Simulation summary

bare Ru(0001), reaction Ru(dmbd)(CO)3 → Ru(dmbd)(CO)2* + CO* (Ru(dmbd)(CO)3 = tricarbonyl(2,3-dimethylbutadiene)ruthenium) at a full inhibitor layer of (dimethylamino)trimethylsilane (bound by SiMe3(NMe2) → SiC5H14N* + ½ H2; 1.9 per nm²), less one molecule per cell,, 1.57 nm² cell
functional: rev-vdW-DF2//r2SCAN+rVV10
remark: not checked against measurements; from a constrained structure, not a true saddle
apparent activation energy relative to the separated reactants: -3.50 eV
activation energy E<sub>a</sub> referenced to the adsorbed state: 0.11 eV

amorphous SiO2 with 4.1 OH per nm², reaction O-[C5H13O2Si]* + MoCl5 → O-MoCl4* + [C5H13O2Si]Cl at a full inhibitor layer of trimethoxy(propyl)silane (bound by Si(nPr)(OMe)3 + H* → SiC5H13O2* + CH4O; 2.8 per nm²), less one molecule per cell,, 1.45 nm² cell
functional: optB88-vdW//r2SCAN+rVV10
remark: not checked against measurements; one patch of a glass that a learned potential made; the slab has a lower form
apparent activation energy relative to the separated reactants: 1.05 eV
activation energy E<sub>a</sub> referenced to the adsorbed state: 2.39 eV
energy of the adsorbed products relative to the separated reactants: -0.50 eV
energy of the separated products relative to the separated reactants: 0.35 eV

bare WC(0001), ending in W, reaction MoCl5 → MoCl4* + Cl* at a full inhibitor layer of aniline (bound by aniline → C6H6N* + ½ H2; 3.4 per nm²), less one molecule per cell,, 0.88 nm² cell
functional: rev-vdW-DF2//r2SCAN+rVV10
remark: not checked against measurements; from a constrained structure, not a true saddle; the true top may be higher
apparent activation energy relative to the separated reactants: -3.02 eV
activation energy E<sub>a</sub> referenced to the adsorbed state: 0.45 eV

amorphous HfO<sub>2</sub> surface bearing 6.7 OH groups per nm², reaction MoO2Cl2 → MoO2Cl* + Cl* at a full inhibitor layer of ethanol (bound by EtOH + OH* → C2H5O* + H2O; 5.9 per nm²), slab cell with a surface area of 1.19 nm²
functional: optB88-vdW//r2SCAN+rVV10
remark: not checked against measurements; one patch of a glass that a learned potential made
apparent activation energy relative to the separated reactants: 0.59 eV
activation energy E<sub>a</sub> referenced to the adsorbed state: 1.28 eV
shift of the transition-state energy by the inhibitor, inhibited less uninhibited surface, each at its best site: 2.11 eV
energy of the adsorbed products relative to the separated reactants: 0.49 eV

amorphous Al<sub>2</sub>O<sub>3</sub> surface bearing 7.2 OH groups per nm², reaction O-[C4H12NSi]* + AlMe3 → O-AlMe2* + [C4H12NSi]Me (AlMe3 = trimethylaluminium) at a full inhibitor layer of bis(dimethylamino)dimethylsilane (bound by SiMe2(NMe2)2 + H* → SiC4H12N* + C2H7N; 1.8 per nm²), less one molecule per cell,, slab cell with a surface area of 1.11 nm²
functional: rev-vdW-DF2//r2SCAN+rVV10
remark: not checked against measurements; from a constrained structure, not a true saddle; one patch of a glass that a learned potential made; other bonds change too; the slab has a lower form
apparent activation energy relative to the separated reactants: -0.22 eV
activation energy E<sub>a</sub> referenced to the adsorbed state: 1.36 eV

non-crystalline SiC hydrogenated to 42 at.% H (cell formula Si<sub>40</sub>C<sub>44</sub>H<sub>60</sub>), reaction Si-Si + H2O → Si-OH + H-Si of one molecule with one Si-Si bond, one typical site, d(Si–Si) = 2.41 Å, attacked Si bound to 3 C + 1 Si, leaving Si to 3 C + 1 Si, ∠(attacked–leaving–neighbor) = 100°, 104°, 118°
functional: r2SCAN+rVV10
remark: barely checked against measurements; the glass is a bond-switching model; probably about 0.2 eV too low, to judge by coupled cluster on molecules; the highest of 2 saddles
reaction barrier measured from the free molecule and the empty glass: 2.56 eV
activation energy E<sub>a</sub> from the lowest-energy pre-reaction state at the bond: 2.58 eV

clean Mo(110), reaction Mo(NtBu)2(NMe2)2 → Mo(NtBu)2(NMe2)* + NMe2* (Mo(NtBu)2(NMe2)2 = bis(tert-butylimido)bis(dimethylamido)molybdenum) at a full inhibitor layer of butanethiol (bound by BuSH → C4H9S* + ½ H2; 5.9 per nm²), less one molecule per cell,, slab cell with a surface area of 1.54 nm²
functional: rev-vdW-DF2//r2SCAN+rVV10
remark: not checked against measurements; a structure isn't fully relaxed; a surface atom is drawn up, over an unknown barrier; from a constrained structure, not a true saddle; its electronic state is in doubt
apparent activation energy relative to the separated reactants: 5.74 eV
activation energy E<sub>a</sub> referenced to the adsorbed state: 6.42 eV
shift of the transition-state energy by the inhibitor, inhibited less uninhibited surface, each at its best site: 9.76 eV

TiN (100), bare, reaction MoCl5 → MoCl4* + Cl* at a full inhibitor layer of butanal (bound by butanal → C4H7O* + ½ H2; 5.6 per nm²), less one molecule per cell,, slab cell with a surface area of 1.78 nm²
functional: rev-vdW-DF2//r2SCAN+rVV10
remark: not checked against measurements; from a constrained structure, not a true saddle
apparent activation energy relative to the separated reactants: -0.67 eV
shift of the transition-state energy by the inhibitor, inhibited less uninhibited surface, each at its best site: 4.15 eV

hydrogenated amorphous silicon (a-Si:H) containing 10% hydrogen (H<sub>12</sub>Si<sub>108</sub> supercell), reaction Si-Si + NH3 → Si-NH2 + H-Si of one molecule with one Si-Si bond, for a typical Si–Si bond of 2.36 Å, with 4 Si neighbors on the attacked atom and 4 on the leaving atom, whose other bonds make angles of 88°, 102° and 111° with this bond
functional: PBE0-D3(BJ) on r2SCAN+rVV10 geometries
remark: barely checked against measurements; a learned potential made the glass; other bonds change too; some cells of the glass have a lower form; probably about 0.2 eV too low, to judge by coupled cluster on molecules; a higher saddle may lie on the way
reaction barrier measured from the free molecule and the empty glass: 3.23 eV

a-Si<sub>3</sub>N<sub>4</sub> slab terminated by NH<sub>2</sub> (4.3 nm⁻²) and NH (4.3 nm⁻²), reaction [C2HN3]H* + RuO4 → [C2HN3]ORuO2(OH)* at a full inhibitor layer of 1,2,4-triazole (bound by triazole + NH2* → C2H2N3* + NH3; 3.4 per nm²), slab cell with a surface area of 1.16 nm²
functional: HSE06-D3(BJ)//r2SCAN+rVV10
remark: not checked against measurements; its edge-sharing tetrahedra may be unusually reactive; one patch of a glass that a learned potential made; the slab has a lower form
apparent activation energy relative to the separated reactants: 0.61 eV
activation energy E<sub>a</sub> referenced to the adsorbed state: 1.25 eV
energy of the adsorbed products relative to the separated reactants: -2.45 eV

clean Pt(111), reaction Hf(NMe2)4 → Hf(NMe2)3* + NMe2* (Hf(NMe2)4 = tetrakis(dimethylamido)hafnium) at a full inhibitor layer of acetylacetone (enol) (bound by Hacac → C5H7O2* + ½ H2; 2.4 per nm²), slab cell with a surface area of 1.67 nm²
functional: rev-vdW-DF2//r2SCAN+rVV10
remark: not checked against measurements; from a constrained structure, not a true saddle; other bonds change too; the inhibitors move aside, over an unknown barrier
apparent activation energy relative to the separated reactants: 0.82 eV
activation energy E<sub>a</sub> referenced to the adsorbed state: 1.51 eV
shift of the transition-state energy by the inhibitor, inhibited less uninhibited surface, each at its best site: 3.38 eV

organosilicate glass (SiCOH) with 25% of its bridges as Si-CH<sub>2</sub>-Si (Si<sub>32</sub>C<sub>16</sub>O<sub>48</sub>H<sub>32</sub> model), reaction Si-C + H2 → Si-H + H-C of one molecule with one Si-C bond, single site chosen for a low-energy transition state: bond length 1.88 Å, Si under attack with 1 O and 3 C neighbors, departing C with 2 H and 2 Si neighbors and angles to the bond of 107°, 108° and 117°
functional: r2SCAN+rVV10
remark: barely checked against measurements; the glass is a bond-switching model; other bonds change too; probably about 0.2 eV too low, to judge by coupled cluster on molecules
reaction barrier measured from the free molecule and the empty glass: 2.59 eV
activation energy E<sub>a</sub> from the lowest-energy pre-reaction state at the bond: 2.59 eV

organosilicate glass (SiCOH) with two methyl groups to three Si (modelled as Si27C18O45H54), reaction Si-O + NH3 → Si-NH2 + H-O of one molecule with one Si-O bond, at one 1.61 Å bond picked as typical, with the attacked Si bonded to 4 O, and the leaving O to 2 Si at an angle of 139° to the bond
functional: PBE0-D3(BJ) on r2SCAN+rVV10 geometries
remark: barely checked against measurements; the glass is a bond-switching model; probably about 0.2 eV too low, to judge by coupled cluster on molecules
reaction barrier measured from the free molecule and the empty glass: 1.75 eV
activation energy E<sub>a</sub> from the lowest-energy pre-reaction state at the bond: 1.92 eV

amorphous Ta<sub>2</sub>O<sub>5</sub> surface bearing 4.7 OH groups per nm², reaction O-[C5H13O2Si]* + MoO2Cl2 → O-MoOCl2(O[C5H13O2Si])* at a full inhibitor layer of trimethoxy(propyl)silane (bound by Si(nPr)(OMe)3 + H* → SiC5H13O2* + CH4O; 1.6 per nm²), slab cell with a surface area of 1.27 nm²
functional: HSE06-D3(BJ)//r2SCAN+rVV10
remark: not checked against measurements; one patch of a glass that a learned potential made; the slab has a lower form
apparent activation energy relative to the separated reactants: 0.40 eV
activation energy E<sub>a</sub> referenced to the adsorbed state: 1.49 eV
energy of the adsorbed products relative to the separated reactants: -0.87 eV

clean Cu(111), reaction [C6H13S]* + HfCl4 → Cl* + [C6H13S]HfCl3 at a full inhibitor layer of hexanethiol (bound by HexSH → C6H13S* + ½ H2; 6.1 per nm²), slab cell with a surface area of 1.48 nm²
functional: rev-vdW-DF2//r2SCAN+rVV10
remark: not checked against measurements; from a constrained structure, not a true saddle
apparent activation energy relative to the separated reactants: 3.33 eV
activation energy E<sub>a</sub> referenced to the adsorbed state: 3.58 eV

organosilicate glass (SiCOH) with one methyl group to each Si (modelled as Si22C22O33H66), reaction Si-CH3 + HCl → Si-Cl + CH4 of one molecule with one Si-CH3 bond, at one 1.84 Å bond picked as typical, with the attacked Si bonded to 3 O and 1 C, and the leaving C to 3 H and 1 Si at angles of 109°, 112° and 112° to the bond
functional: r2SCAN on r2SCAN+rVV10 geometries
remark: barely checked against measurements; the glass is a bond-switching model; probably about 0.2 eV too low, to judge by coupled cluster on molecules
reaction barrier measured from the free molecule and the empty glass: 1.84 eV
activation energy E<sub>a</sub> from the lowest-energy pre-reaction state at the bond: 2.12 eV

a-SiO<sub>2</sub> with OH:Si = 1:6 (Si<sub>36</sub>O<sub>75</sub>H<sub>6</sub> cell), reaction Si-O + H2O → Si-OH + H-O of one molecule with one Si-O bond, one typical bond, r = 1.62 Å, θ(Si–O–Si) = 142°, nearest neighbors of attacked Si: 4 O, of leaving O: 2 Si
functional: PBE0-D3(BJ) on r2SCAN+rVV10 geometries
remark: barely checked against measurements; the glass is a bond-switching model; probably about 0.2 eV too low, to judge by coupled cluster on molecules
reaction barrier measured from the free molecule and the empty glass: 1.27 eV
activation energy E<sub>a</sub> from the lowest-energy pre-reaction state at the bond: 1.93 eV

hydroxylated m-ZrO<sub>2</sub>(-111) with 4.5 × 10¹⁴ bridging OH/cm², reaction O-H* + Mo(NtBu)2(NMe2)2 → O-Mo(NtBu)2(NMe2)* + HNMe2 (Mo(NtBu)2(NMe2)2 = bis(tert-butylimido)bis(dimethylamido)molybdenum), slab cell with a surface area of 1.33 nm²
functional: HSE06-D3(BJ)//r2SCAN+rVV10
remark: r2SCAN+rVV10 missed its lab check on barriers; a lower path may exist
apparent activation energy relative to the separated reactants: -1.62 eV

clean W(110), reaction MoCl5 → MoCl4* + Cl* at a full inhibitor layer of 1,3-dimethylimidazol-2-ylidene (bound by IMe → C5H7N2* + ½ H2; 3.4 per nm²), less one molecule per cell,, slab cell with a surface area of 1.48 nm²
functional: r2SCAN+rVV10
remark: not checked against measurements; an unconfirmed saddle
apparent activation energy relative to the separated reactants: -5.42 eV
shift of the transition-state energy by the inhibitor, inhibited less uninhibited surface, each at its best site: 1.34 eV

Si<sub>2</sub>N<sub>2</sub>O with an amorphous structure, reaction Si-O + HF → Si-F + H-O of one molecule with one Si-O bond, representative scissile bond of 1.64 Å, attacked Si center bearing 1 O and 3 N, departing O 2-fold coordinated by Si with a bond angle of 122°
functional: r2SCAN on r2SCAN+rVV10 geometries
remark: barely checked against measurements; a learned potential made the glass; other bonds change too; probably about 0.2 eV too low, to judge by coupled cluster on molecules; the highest of 2 saddles; the attacked bond doesn't fully break; a higher saddle may lie on the way
reaction barrier measured from the free molecule and the empty glass: 1.73 eV
activation energy E<sub>a</sub> from the lowest-energy pre-reaction state at the bond: 1.60 eV

2×1-reconstructed Si(100) with both atoms of each dimer terminated by one H apiece, reaction Si-H* + MoOF4 → Si-(MoOF4·H)*, slab cell with a surface area of 1.18 nm²
functional: r2SCAN+rVV10
remark: this method missed its lab check on barriers
apparent activation energy relative to the separated reactants: 0.64 eV

wurtzite CoO(0001) with 5.7 bridging OH per nm² (a model of cobalt's native oxide), reaction [C2H3O2]* + Hf(NMe2)4 → NMe2* + [C2H3O2]Hf(NMe2)3* (Hf(NMe2)4 = tetrakis(dimethylamido)hafnium) at a full inhibitor layer of acetic acid (bound by AcOH + OH* → C2H3O2* + H2O; 5.7 per nm²), 1.40 nm² cell
functional: rev-vdW-DF2//r2SCAN+rVV10
remark: not checked against measurements; an unconfirmed saddle; this method nearly closes the oxide's gap
apparent activation energy relative to the separated reactants: 1.26 eV
activation energy E<sub>a</sub> referenced to the adsorbed state: 1.66 eV

amorphous SiBCN (hydrogen content 8 at.%, cell composition Si<sub>28</sub>B<sub>24</sub>N<sub>54</sub>C<sub>8</sub>H<sub>10</sub>), reaction B-N + HF → B-F + H-N of one molecule with one B-N bond, at a typical 1.43 Å bond making B–N–B angles of 111° and 123°, target B bonded to 3 N, leaving N to 3 B
functional: r2SCAN on r2SCAN+rVV10 geometries
remark: barely checked against measurements; the glass is a bond-switching model; this glass's gap and easiest reactions may be those of defects; probably about 0.2 eV too low, to judge by coupled cluster on molecules; the attacked bond doesn't fully break
reaction barrier measured from the free molecule and the empty glass: 0.78 eV
activation energy E<sub>a</sub> from the lowest-energy pre-reaction state at the bond: 1.48 eV

Si<sub>4</sub>O<sub>5</sub>N<sub>2</sub> with an amorphous structure, reaction Si-N + HF → Si-F + H-N of one molecule with one Si-N bond, one representative 1.71 Å bond, attacked Si coordinated by 1 O and 3 N, leaving N by 3 Si at 113° and 119° to that bond
functional: PBE0-D3(BJ) on r2SCAN+rVV10 geometries
remark: barely checked against measurements; a learned potential made the glass; probably about 0.2 eV too low, to judge by coupled cluster on molecules; the attacked bond doesn't fully break
reaction barrier measured from the free molecule and the empty glass: 1.16 eV
activation energy E<sub>a</sub> from the lowest-energy pre-reaction state at the bond: 1.58 eV

phosphorus-doped oxide (PSG) with 1 P per 8 Si (Si<sub>32</sub>P<sub>4</sub>O<sub>74</sub> cell), reaction P-O + NH3 → P-NH2 + H-O of one molecule with one P-O bond, one site selected for a low-lying product, d(P–O) = 1.58 Å, ∠P–O–Si = 147°, attacked P with 4 O neighbors, leaving O with 1 P and 1 Si
functional: r2SCAN on r2SCAN+rVV10 geometries
remark: barely checked against measurements; the glass is a bond-switching model; probably about 0.2 eV too low, to judge by coupled cluster on molecules; the highest of 2 saddles; the H passes by way of another atom; a higher saddle may lie on the way
reaction barrier measured from the free molecule and the empty glass: 1.36 eV

hydrogen-free silicon oxycarbide glass with 9 atomic percent carbon (simulated as Si<sub>42</sub>C<sub>10</sub>O<sub>64</sub>), reaction Si-O + HCl → Si-Cl + H-O of one molecule with one Si-O bond, lowest of all such bonds tested
functional: r2SCAN on r2SCAN+rVV10 geometries
remark: barely checked against measurements; the glass is a bond-switching model; probably about 0.2 eV too low, to judge by coupled cluster on molecules
reaction barrier measured from the free molecule and the empty glass: 0.35 eV